- adsorbed CH3N(CH3)CHCH2 on Al-terminated NiAl(100): detailed balance with unit sticking on RPBE//rev-vdW-DF2 (remark: the same calculation in rev-vdW-DF2 missed its lab check on binding energies) log10 of the rate constant for desorption in s⁻¹ at 200 °C 6.6, log10 of the rate constant for desorption in s⁻¹ at 300 °C 8.8, log10 of the rate constant for desorption in s⁻¹ at 400 °C 10.3
- adsorbed CH3F on Al-terminated Ni2Al3(10-11): detailed balance with unit sticking on r2SCAN+rVV10//rev-vdW-DF2 (remark: the same calculation in rev-vdW-DF2 missed its lab check on binding energies) log10 of the rate constant for desorption in s⁻¹ at 200 °C 10.5, log10 of the rate constant for desorption in s⁻¹ at 300 °C 11.1, log10 of the rate constant for desorption in s⁻¹ at 400 °C 11.5
- Al(Me-amd)(CH3)2 adsorbed on Al/Cu-terminated η2-CuAl(001) (axes b < c < a), Me-amd: N,N'-dimethylacetamidinate: detailed balance with unit sticking on rev-vdW-DF2 (remark: this method missed its lab check on binding energies) log10 of the rate constant for desorption in s⁻¹ at 200 °C 1.5, log10 of the rate constant for desorption in s⁻¹ at 300 °C 5.0, log10 of the rate constant for desorption in s⁻¹ at 400 °C 7.4
- CH3OH adsorbed on Si/Ti-terminated C54-TiSi2(131) (axes a < b < c): detailed balance with unit sticking on r2SCAN+rVV10//rev-vdW-DF2 (remark: the same calculation in rev-vdW-DF2 missed its lab check on binding energies) log10 of the rate constant for desorption in s⁻¹ at 200 °C 1.5, log10 of the rate constant for desorption in s⁻¹ at 300 °C 4.0, log10 of the rate constant for desorption in s⁻¹ at 400 °C 5.7
- Al(CH3)2F adsorbed on Al/Ru-terminated RuAl(110): detailed balance with unit sticking on optB88-vdW//rev-vdW-DF2 (remark: the same calculation in rev-vdW-DF2 missed its lab check on binding energies; some starts fell apart, so it may be short-lived) log10 of the rate constant for desorption in s⁻¹ at 200 °C -0.3, log10 of the rate constant for desorption in s⁻¹ at 300 °C 2.8, log10 of the rate constant for desorption in s⁻¹ at 400 °C 5.0
- Cu(P(CH3)3)(acac) adsorbed on Al/Cu-terminated θ-CuAl2(101), acac: acetylacetonate: detailed balance with unit sticking on RPBE//rev-vdW-DF2 (remark: the same calculation in rev-vdW-DF2 missed its lab check on binding energies; some starts fell apart, so it may be short-lived) log10 of the rate constant for desorption in s⁻¹ at 200 °C 10.0, log10 of the rate constant for desorption in s⁻¹ at 300 °C 11.5, log10 of the rate constant for desorption in s⁻¹ at 400 °C 12.5
- Al(C2H5)2Cp adsorbed on Al-terminated D023-ZrAl3(110): detailed balance with unit sticking on optB88-vdW//rev-vdW-DF2 (remark: the same calculation in rev-vdW-DF2 missed its lab check on binding energies; some starts fell apart, so it may be short-lived) log10 of the rate constant for desorption in s⁻¹ at 200 °C 4.4, log10 of the rate constant for desorption in s⁻¹ at 300 °C 6.9, log10 of the rate constant for desorption in s⁻¹ at 400 °C 8.6
- CH2CHNCCH2 adsorbed on the Co/Si-terminated CoSi2(110) surface: detailed balance with unit sticking on optB88-vdW//rev-vdW-DF2 (remark: the same calculation in rev-vdW-DF2 missed its lab check on binding energies; the surface itself rearranges) log10 of the rate constant for desorption in s⁻¹ at 200 °C -10.3, log10 of the rate constant for desorption in s⁻¹ at 300 °C -4.9, log10 of the rate constant for desorption in s⁻¹ at 400 °C -1.1
- Ti(CH3)Cl3 adsorbed on the Si/Ti-terminated Ti5Si3(0001) surface: detailed balance with unit sticking on r2SCAN+rVV10//rev-vdW-DF2 (remark: the same calculation in rev-vdW-DF2 missed its lab check on binding energies; run without spin, with rev-vdW-DF2's change with spin added; the program warned about an electronic state; some starts fell apart, so it may be short-lived) log10 of the rate constant for desorption in s⁻¹ at 200 °C -12.7, log10 of the rate constant for desorption in s⁻¹ at 300 °C -7.4, log10 of the rate constant for desorption in s⁻¹ at 400 °C -3.6
- SiCl3I surface species on tetragonal MoSi2(110) with Mo and Si in the outermost layer: detailed balance with unit sticking on rev-vdW-DF2 (remark: this method missed its lab check on binding energies) log10 of the rate constant for desorption in s⁻¹ at 200 °C -7.2, log10 of the rate constant for desorption in s⁻¹ at 300 °C -3.1, log10 of the rate constant for desorption in s⁻¹ at 400 °C -0.3